formula, symmetry, system, method, remark, formation energy [eV]
Ga3Al3AsSb5, Pm, "neutral Sb-on-Al antisite (next to 1 As and 3 Sb), 24-atom cell, from the pure elements", MS-B86bl, doubtful: it includes the strain energy of another functional's geometry, 2.12